Within HSE06, a (100) surface slab of Hf4Fe (approximately 12 Å thick, with Sc on the outermost Hf sites) is found to have a density of states within about 0.2 eV of the Fermi level of 0.809 states/eV per atom.

Zr6GeSb2 (P-62m, no. 189) was studied in r2SCAN-L, where its density of states within about 0.2 eV of the Fermi level equals 0.410 states/eV per atom.